Simulation summary

Calculations on O substituting for F in CaFCl (P4/nmm) (under +0.75% of biaxial strain in the (001) plane, 25% O) with LDA yield a lattice constant a of 3.808 angstrom, a c of 6.571 angstrom, a mean dopant–neighbour distance over the 4 closest atoms of 2.268 angstrom and a relative variation of the volume per atom of -0.261 %.
Calculations on an As-on-Ge substitution (next to 2 Ni, 3 Pd and 1 Pt) in monoclinic PtPd2NiGe4 (Pm, no. 6) (dopant: As, 25%) with GGA-PBE yield a lattice constant a of 5.675 angstrom, a b-axis lattice constant of 3.671 angstrom, a c of 6.223 angstrom, a mean dopant–neighbour distance over the 6 closest atoms of 2.578 angstrom and a relative variation of the volume per atom of 1.494 %.
Calculations on monoclinic HfTiS6 (Pm, no. 6) with PBE+D3(BJ) yield a lattice constant a of 4.979 angstrom, a b-axis lattice constant of 3.485 angstrom, a c of 8.776 angstrom, a calculated density of 4.601 g/cc, an average distance from each atom to its closest neighbor of 2.300 angstrom and a conventional unit cell angle β of 97.07 degrees.
With GGA-PBEsol, we obtain for a Cu-on-Ni substitution (next to 6 Al and 7 Ni) in orthorhombic Ni5Al3 (Cmmm, no. 65) (10% Cu-doped, -2% (001) epitaxial strain ({110} in tetragonal indexing)) a lattice constant a of 6.449 angstrom, a b-axis lattice constant of 7.241 angstrom, a c of 3.821 angstrom, a mean dopant–neighbour distance over the 13 closest atoms of 2.561 angstrom and a relative variation of the volume per atom of 0.691 %.
With GGA-PBE, we obtain for Si substituting for Ga in InGaAl2O6 (R3) (1 in 4) a lattice constant a of 5.069 angstrom, a c of 13.63 angstrom, a mean dopant–neighbour distance over the 6 closest atoms of 1.838 angstrom and a relative variation of the volume per atom of -0.172 %.
With GGA-PBEsol, we obtain for rhombohedral MgZnO2 (R-3m, no. 166) a lattice constant a of 3.006 angstrom, a c of 14.62 angstrom, a calculated density of 5.300 g/cc, an average distance from each atom to its closest neighbor of 2.111 angstrom and a shortest interatomic distance d_min of 2.102 angstrom.
With GGA-PBE, we obtain for AuCu2 (P-3m1) a lattice constant a of 2.782 angstrom, a c of 6.429 angstrom, a calculated density of 12.49 g/cc, an average distance from each atom to its closest neighbor of 2.601 angstrom and a shortest interatomic distance d_min of 2.523 angstrom.
Calculations on orthorhombic MoReS4 (Pmma, no. 51) with PBE+D3(BJ) yield a lattice constant a of 12.06 angstrom, a b-axis lattice constant of 3.110 angstrom, a c of 5.444 angstrom, a calculated density of 6.673 g/cc, an average distance from each atom to its closest neighbor of 2.388 angstrom and an average spacing between adjacent layers of 6.031 angstrom.
Calculations on Cd5S3Se2 (Cm) with GGA-PBE yield a lattice constant a of 7.393 angstrom, a b-axis lattice constant of 4.269 angstrom and a c of 17.63 angstrom.
Calculations on a Sb-on-Ta substitution in monoclinic Ta2O2F3 (C2/c, no. 15) (1 in every 8 substituted) with GGA-PBE yield a lattice constant a of 13.13 angstrom, a b-axis lattice constant of 5.137 angstrom, a c of 5.929 angstrom, a mean dopant–neighbour distance over the 6 closest atoms of 2.460 angstrom and a relative variation of the volume per atom of 1.825 %.
Calculations on GeSi2 (C2/m) with GGA-PBE yield a lattice constant a of 14.61 angstrom, a b-axis lattice constant of 3.921 angstrom and a c of 9.375 angstrom.
Calculations on a Na-on-Cd substitution in tetragonal CaCdF4 (P4/mmm, no. 123) (1 in every 4 substituted) with GGA-PBE yield a lattice constant a of 3.898 angstrom, a c of 5.509 angstrom, a mean dopant–neighbour distance over the 8 closest atoms of 2.474 angstrom and a relative variation of the volume per atom of 0.282 %.